Calculated properties

According to r2SCAN+rVV10, Bi2SbTe3 (P-3m1) has an average Bader volume of Bi of 31.5 Å^3, an average Bader volume of Sb of 26.3 Å^3 and an average Bader volume of Te of 38.2 Å^3.

According to DFT-r2SCAN, NH4PdCl3 (P-4m2, tetragonal) has an average Bader volume of N of 14.9 Å^3, an average Bader volume of H of 3.0 Å^3, an average Bader volume of Pd of 15.0 Å^3 and an average Bader volume of Cl of 26.6 Å^3.

At the r2SCAN+rVV10 level, Sc2BaSe4 (Pnma, orthorhombic) shows an average Bader volume of Ba of 25.6 Å^3, an average Bader volume of Sc of 10.9 Å^3 and an average Bader volume of Se of 33.0 Å^3.

At the r2SCAN+rVV10 level, C19H14O2S3 (P-1, triclinic) shows an average Bader volume of C of 10.5 Å^3, an average Bader volume of H of 6.4 Å^3, an average Bader volume of O of 17.6 Å^3 and an average Bader volume of S of 25.1 Å^3.

According to DFT-r2SCAN, SnNiCoMg (F-43m, cubic) has an average Bader volume of Mg of 5.2 Å^3, an average Bader volume of Co of 15.9 Å^3, an average Bader volume of Ni of 16.4 Å^3 and an average Bader volume of Sn of 20.1 Å^3.

At the DFT-r2SCAN level, Ag7NbS6 (P1) shows an average Bader volume of Ag of 19.6 Å^3, an average Bader volume of Nb of 13.2 Å^3 and an average Bader volume of S of 24.4 Å^3.

According to DFT-r2SCAN, Ga2TiZr (P4/mmm, tetragonal) has an average Bader volume of Zr of 15.9 Å^3, an average Bader volume of Ti of 12.6 Å^3 and an average Bader volume of Ga of 20.2 Å^3.

At the r2SCAN+U level, CsAlVF6 (Imma) shows an average Bader volume of Cs of 36.0 Å^3, an average Bader volume of Al of 3.0 Å^3, an average Bader volume of V of 10.3 Å^3 and an average Bader volume of F of 14.1 Å^3.